Pd(SO4)2 (space group C2/m, #12) (at 300 K) was studied in r2SCAN+rVV10, where its lattice thermal conductivity along the a axis within a single 100 nm grain equals 1.6 W m⁻¹ K⁻¹, its κL ∥ b (within one 100 nm grain) equals 0.62 W m⁻¹ K⁻¹ and its intragrain lattice thermal conductivity along c for a grain size of 100 nm equals 13 W m⁻¹ K⁻¹. Mg3Si9B36C (space group R3m) (at 600 K) was studied in DFT-r2SCAN, where its lattice thermal conductivity along the a axis within a single 100 nm grain equals 1.9 W m⁻¹ K⁻¹, its κL ∥ b (within one 100 nm grain) equals 1.9 W m⁻¹ K⁻¹ and its intragrain lattice thermal conductivity along c for a grain size of 100 nm equals 1.4 W m⁻¹ K⁻¹. Within DFT-r2SCAN, uranyl dichloride (UO2Cl2) (space group Pnma, #62) (at 300 K) is found to have a lattice thermal conductivity along the a axis within a single 100 nm grain of 0.96 W m⁻¹ K⁻¹, a κL ∥ b (within one 100 nm grain) of 2.5 W m⁻¹ K⁻¹ and an intragrain lattice thermal conductivity along c for a grain size of 100 nm of 0.98 W m⁻¹ K⁻¹. Within DFT-r2SCAN, moganite-type aluminium orthophosphate (at 300 K) is found to have a lattice thermal conductivity along the a axis within a single 100 nm grain of 4.8 W m⁻¹ K⁻¹, a κL ∥ b (within one 100 nm grain) of 2.1 W m⁻¹ K⁻¹ and an intragrain lattice thermal conductivity along c for a grain size of 100 nm of 4.2 W m⁻¹ K⁻¹. PdSO3 (space group P21/m) (at 600 K) was studied in r2SCAN+rVV10, where its lattice thermal conductivity along the a axis within a single 100 nm grain equals 1.4 W m⁻¹ K⁻¹, its κL ∥ b (within one 100 nm grain) equals 6.4 W m⁻¹ K⁻¹ and its intragrain lattice thermal conductivity along c for a grain size of 100 nm equals 3.5 W m⁻¹ K⁻¹. scheelite-type potassium tetraoxotechnetate(VII) (space group I41/a, #88) (at 300 K) was studied in DFT-r2SCAN, where its lattice thermal conductivity along the a axis within a single 100 nm grain equals 0.96 W m⁻¹ K⁻¹, its κL ∥ b (within one 100 nm grain) equals 0.96 W m⁻¹ K⁻¹ and its intragrain lattice thermal conductivity along c for a grain size of 100 nm equals 0.91 W m⁻¹ K⁻¹. strontium gallium tantalate (Sr2GaTaO6) (space group I4/m, #87) (at 300 K) was studied in DFT-r2SCAN, where its lattice thermal conductivity along the a axis within a single 100 nm grain equals 3.0 W m⁻¹ K⁻¹, its κL ∥ b (within one 100 nm grain) equals 3.0 W m⁻¹ K⁻¹ and its intragrain lattice thermal conductivity along c for a grain size of 100 nm equals 3.8 W m⁻¹ K⁻¹. Within DFT-r2SCAN, BaZn(CN2)2 (space group Pbca, #61) (at 300 K) is found to have a lattice thermal conductivity along the a axis within a single 100 nm grain of 1.2 W m⁻¹ K⁻¹, a κL ∥ b (within one 100 nm grain) of 1.4 W m⁻¹ K⁻¹ and an intragrain lattice thermal conductivity along c for a grain size of 100 nm of 1.4 W m⁻¹ K⁻¹.